First-principles data

r2SCAN+rVV10 predicts that a surface O atom (bonded to 3 Zr, and to W of the adsorbate; 0.3 Å below the adsorbate-free surface's top heavy atom) beside intact adsorbed WF6 on pristine monoclinic ZrO2(-111) (coverage 0.75 per nm²) (remark: at best metastable, as a reacted form is lower) has a shortest O–Zr bond of 2.30 Å, a max. O-Zr bond distance of 2.56 Å and a length of the O-W bond to the adsorbed species of 1.86 Å.